Computed values

formula  symmetry  method  remark  result
Al2As4Sr3  #15  HSE06+SOC  -  intrinsic Seebeck coefficient at 900 K with DOS scattering 789 μV/K
hexagonal Li3P  P63/mmc  r2SCAN+SOC  The undoped crystal's own electrons and holes change the coefficient by 10 μV/K or more up to 10¹⁸ per cm³ at 900 K, and the second set's often at heavier doping and lower temperature too. Those values hang on the gap, and on giving electrons and holes the same relaxation time. r2SCAN usually makes a gap too narrow. HSE06 gives these bands a gap of 1.28 eV  intrinsic Seebeck coefficient at 600 K with DOS scattering -889 μV/K; intrinsic Seebeck coefficient at 900 K with DOS scattering -611 μV/K
α-bismuth selenide  -  HSE06+SOC  -  intrinsic Seebeck coefficient at 300 K with DOS scattering -119 μV/K; intrinsic Seebeck coefficient at 600 K with DOS scattering -106 μV/K; intrinsic Seebeck coefficient at 900 K with DOS scattering -88 μV/K
In4GeS3  I4/mmm  HSE06+SOC  -  intrinsic Seebeck coefficient at 300 K with DOS scattering 7 μV/K; intrinsic Seebeck coefficient at 600 K with DOS scattering 11 μV/K; intrinsic Seebeck coefficient at 900 K with DOS scattering 13 μV/K
GeSeTe3Zr  #36  HSE06+SOC  -  intrinsic Seebeck coefficient at 600 K with DOS scattering 376 μV/K; intrinsic Seebeck coefficient at 900 K with DOS scattering 252 μV/K
ordered Sr3Sb0.5P1.5  #11  HSE06+SOC  -  intrinsic Seebeck coefficient at 900 K with DOS scattering -610 μV/K
wurtzite-derived cadmium germanium nitride  -  r2SCAN+SOC  -  intrinsic Seebeck coefficient at 900 K with DOS scattering -718 μV/K
CaPtSi  #198  r2SCAN+SOC  The undoped crystal's own electrons and holes change the coefficient by 10 μV/K or more up to 10²¹ per cm³ at 300 K, up to 10²¹ at 600 K and up to 10²¹ at 900 K, and the second set's often at heavier doping and lower temperature too. Those values hang on the overlap, and on giving electrons and holes the same relaxation time. HSE06 gives these bands no gap  intrinsic Seebeck coefficient at 300 K with DOS scattering 5 μV/K; intrinsic Seebeck coefficient at 600 K with DOS scattering 10 μV/K; intrinsic Seebeck coefficient at 900 K with DOS scattering 16 μV/K
O6Sb2U  #12  r2SCAN+SOC  The undoped crystal's own electrons and holes change the coefficient by 10 μV/K or more up to 10¹⁸ per cm³ at 900 K, and the second set's often at heavier doping and lower temperature too. Those values hang on the gap, and on giving electrons and holes the same relaxation time. r2SCAN usually makes a gap too narrow. HSE06 gives these bands a gap of 2.43 eV  intrinsic Seebeck coefficient at 900 K with DOS scattering 658 μV/K
As2BeGe  #122  HSE06+SOC  -  intrinsic Seebeck coefficient at 600 K with DOS scattering 75 μV/K; intrinsic Seebeck coefficient at 900 K with DOS scattering 66 μV/K
CuSe3SrY  #63  HSE06+SOC  -  intrinsic Seebeck coefficient at 900 K with DOS scattering -617 μV/K
Co2Sb2ScTa  #31  r2SCAN+SOC  The undoped crystal's own electrons and holes change the coefficient by 10 μV/K or more up to 10¹⁹ per cm³ at 900 K, and the second set's often at heavier doping and lower temperature too. Those values hang on the gap, and on giving electrons and holes the same relaxation time. HSE06 gives these bands a gap of 1.21 eV  intrinsic Seebeck coefficient at 600 K with DOS scattering 280 μV/K; intrinsic Seebeck coefficient at 900 K with DOS scattering 67 μV/K